Simulation summary

Compound; Symmetry; Functional; Remark; ΔE_mix vs. C2/m Ba₂Bi₂O₂S₃ and C2/m Ba₂Bi₂O₂Te₃ [meV atom⁻¹]
Ba₂Bi₂O₂TeS₂; C2/m; SevenNet-0 (machine-learned potential); doubtful: the cell and its end members may not have kept one structure; 35.25